Mg7Zn2Fe21O39N in Cm was studied in r²SCAN, where its formation energy equals -1.9 eV/atom.

the (110) CrTcOF5 surface in P2/c, no. 13 was studied in r2SCAN+U, where its work function φ equals 6.3 eV.

Within r²SCAN, Nb2FeCo in Fm-3m is found to have a ρ of 8.56 g/cm^3, a decomposition energy ΔEd (compound minus competing phases) of 90 meV/atom, a cohesive energy (E_coh) of 5.58 eV/atom and a density of states at the Fermi energy of 0.77 per eV per atom.

Within r²SCAN, HfNi2N in P2/c, no. 13 is found to have a volume of 11 A^3/atom.

Sr2ZrSe4 in P2_1/c, no. 14 was studied in r²SCAN, where its magnetic moment per atom equals 0.0 Bohr magnetons per atom.

Within r²SCAN, NiB8 in P-1, no. 2 is found to have a decomposition energy ΔEd (compound minus competing phases) of 52 meV/atom.

Within PET-MAD, harmonic, on a structure that the potential relaxed and DFT didn't, GeMoO5 in P-1, no. 2 is found to have a MLIP-predicted lowest ω_opt(Γ) (< 0 if imaginary) of 33 cm^-1, a highest Γ-point phonon frequency without LO-TO splitting (machine-learning potential) of 970 cm^-1, a MLIP-predicted frequency of the softest cell-doubling mode (negative for an unstable mode) of 15 cm^-1, a most negative phonon frequency (MLIP, 0 if no imaginary modes) of 0 cm^-1, a phonon ω_max (MLIP) of 986 cm^-1 and a ⟨ωph⟩ (ML potential) of 415 cm^-1.

Li2NiN in P6/mmm, no. 191 (double counting: fixed, bands: r2scan, kelvin: 600) was studied in r2SCAN+DMFT at 600 K with a fixed double counting, paramagnetic, where its DMFT spectral gap in the paramagnetic state equals 0.0 eV, its largest dynamically screened local magnetic moment along a single axis in the paramagnetic phase (DMFT) equals 0.21 μ_B and its largest equal-time local moment ⟨m_z²⟩^(1/2) from dynamical mean-field theory (DMFT) equals 1.07 μ_B.